crystal  space group  theory  remark  lowest optical phonon at the zone centre (negative if imaginary) [cm⁻¹]
CuCrTiSe4  Ima2  MACE-MPA-0 (machine-learned potential)  doubtful  39.33
Ge1 Pt2 Ru2 Si3  Pm, #6  SevenNet-0 (machine-learned potential)  -  56.78
Al1 N3 Sc2  P-3m1, #164  AM05  -  187.1
Ca2ZrTiO6  P4/mmm  DFT-r2SCAN  -  -200.3